Computed values

HSE06 predicts that Si-site Pd in beta-molybdenum disilicide in P6222, No. 180 (sublattice concentration 1/18) has a theoretical ε(lowest unoccupied) − ε(highest occupied) of 0.000 eV. LDA predicts that a neutral I-site vacancy in monoclinic AuRb4ICl2 in P2/m, No. 10 (pure-element reservoirs, 32-atom supercell) (remark: doubtful: it includes the strain energy of another functional's geometry) has an E_f of 4.46 eV. HSE06 gives the (010) surface of Ba2SbSnP in P21/m (6.9 Å film) a theoretical lowest direct band-gap energy E_dir of 1.282 eV. HSE06 gives As-site Se (site 5 of 5) in orthorhombic ordered InP0.125As0.875 in Pmm2, No. 25 (sublattice concentration 1/14) (remark: doubtful: it includes the strain energy of another functional's geometry) a substitution energy of 0.23 eV. r2SCAN predicts that Al-site Na in monoclinic AlWO4 in C2/m, No. 12 (sublattice concentration 1/6) (remark: doubtful) has a substitution energy of 3.64 eV. optPBE-vdW predicts that a (100)-oriented surface of orthorhombic Zn3CuSr in Cmcm, No. 63 (12.0 Å thick) (remark: doubtful: it includes the strain energy of another functional's geometry) has a surface energy of 0.83 J/m^2. WC predicts that a (11-20)-oriented surface of trigonal Cu5Ni in P-3m1, No. 164 (7.5 Å thick) (remark: doubtful: it includes the strain energy of another functional's geometry) has a surface energy of 2.41 J/m^2. PET-OMat-S+D3(BJ) (machine-learned potential) gives rhombohedral SrBaPBr in R3m, No. 160 a bulk elastic modulus of 30 GPa. r2SCAN gives orthorhombic AlSc5N6 in Cmmm, No. 65 a V/N of 11.0 Å³ per atom. PBEsol predicts that the (11-20) surface of Ru3Ir3Co in R3m (4.0 Å film) has a surface energy of 3.22 J/m^2. SG4 gives La2IrAg in R-3m (remark: doubtful: it includes the strain energy of another functional's geometry) an E_f of -0.36 eV per atom. r2SCAN predicts that a neutral Pt vacancy (site 4 of 4) in TiPt9Cu2 in P4/mmm (48-atom cell, from the pure elements) has an E_f of 1.60 eV. rev-vdW-DF2 gives a (11-20)-oriented surface of hexagonal PtSrSb in P-6m2, No. 187 (9.0 Å thick) a density of states within about 0.2 eV of the Fermi energy of 0.732 states/eV per atom. PBEsol gives a neutral O-site vacancy (2-fold site) in rhombohedral Mo2BaK2O8 in R-3m, No. 166 (pure-element reservoirs, 26-atom supercell) an E_f of 5.02 eV. vdW-DF-cx gives a neutral Se-site vacancy in a sheet of VSe2H (48 atoms per supercell) a CBM depth below vacuum of 4.89 eV. rev-vdW-DF2 gives a (11-20)-oriented surface of trigonal ZnPd2Mg6 in P-3m1, No. 164 (4.6 Å thick) an E_vac − EF of 3.43 eV. r2SCAN gives Ta2NbSe12I in P-421c an effective mass of electrons of 0.65 m_0. SCAN+rVV10 gives a (11-20)-oriented surface of rhombohedral PtSrO3 in R-3, No. 148 (11.1 Å thick) (remark: doubtful: it includes the strain energy of another functional's geometry) a surface energy of 1.25 J/m^2. GAM gives a (110)-oriented surface of tetragonal AlCu2Ag in P4mm, No. 99 (4.3 Å thick) an E_vac − EF of 4.42 eV. evGW@r2SCAN predicts that zinc-blende aluminum antimonide has a theoretical width of the largest electronic gap close to EF of 1.738 eV and a theoretical ε(lowest unoccupied) − ε(highest occupied) of 1.738 eV. In the lab, it shows a band gap of 1.6 eV (zincblende, 0 K). PBEsol gives a (100)-oriented surface of orthorhombic AuBa in Pnma, No. 62 (4.1 Å thick) an E_vac − EF of 2.04 eV. EAM (force field) gives trigonal Pd3Co4Fe3 in P3m1, No. 156 an elastic stiffness coefficient c44 of 43.66 GPa and a VRH Poisson's ratio of 0.354. r2SCAN-L gives Hg-site Ga in tetragonal ordered Cd0.5Hg0.5Se0.25Te0.75 in P-4m2, No. 115 (sublattice concentration 1/8) (remark: doubtful: it includes the strain energy of another functional's geometry) a substitution energy of -0.07 eV. r2SCAN gives a (100)-oriented surface of orthorhombic ordered Si0.5Ge0.25Sn0.25 in Fmm2, No. 42 (slab thickness 12.1 Å, H-passivated) an ionization energy of 4.58 eV.